Computed values

freestanding MoS2 monolayer with adsorbed HCl, not dissociated, surface concentration 0.72E14 cm-2 by r2SCAN+rVV10 (remark: not checked against measurements) -> E_ads (negative for stable adsorption) -0.16 eV
AlMe3 adsorbed on amorphous InGaZnO4 with 6.9 OH per nm², coverage 0.86 per nm², intact by HSE06-D3//r2SCAN+rVV10 (remark: not checked against measurements; one small patch, and a learned potential made the glass; counts from the monomer, though the vapour can be largely dimers; the surface is metastable, as it has a lower form; at best metastable, as a reacted form is lower in r2SCAN+rVV10) -> E_ads (negative for stable adsorption) -1.87 eV